Calculated properties

Si_C near the nitrided SiO2/4H-SiC(11-20) interface, 2.1 Å into the 4H-SiC from interface 2, at a site bonded to 4 Si by HSE06 (remark: one site in one model; this method missed its lab check; includes rebonding) => Franck–Condon level for +2 → +1 above the valence band top of 4H-SiC 2.26 eV, Franck-Condon shift in the final state of the +2 → +1 charge transition 2.25 eV, configuration-coordinate difference ΔQ between the +2 and +1 charge states 6.5 amu^½ Å